{"compound": "MgWO4", "space_group": "Cmcm", "method": "PBEsol", "remark": "doubtful", "mean electron effective mass [electron masses]": 4.50}
{"compound": "HgZn5S4Se2", "space_group": "Cm", "system": "+1.5% biaxial strain in the (001) plane", "method": "r2SCAN", "mean electron effective mass [electron masses]": 0.15}
{"compound": "Hf2TiO6", "space_group": "P-3m1, #164", "system": "on the lattice of Hf2ZrO6", "method": "PBEsol", "mean electron effective mass [electron masses]": 2.16}
{"compound": "Ga4Al4P3As5", "space_group": "Pm, #6", "system": "+0.8% uniaxial strain along [010]", "method": "r2SCAN", "mean electron effective mass [electron masses]": 0.20}
{"compound": "La2ScInO6", "space_group": "Fm-3m, #225", "method": "LAK", "mean electron effective mass [electron masses]": 0.74}
{"compound": "ordered W0.75Mo0.25O3", "space_group": "P4mm, #99", "system": "at 8 GPa", "method": "PBE", "remark": "doubtful", "mean electron effective mass [electron masses]": 0.23}
{"compound": "SrPbTi2O6", "space_group": "Pmm2, #25", "system": "+1.5% shear strain between [001] and [100]", "method": "LDA", "remark": "doubtful", "mean electron effective mass [electron masses]": 0.68}
{"compound": "Ba2ZrPbO6", "space_group": "Fm-3m, #225", "method": "PBE", "mean electron effective mass [electron masses]": 0.37}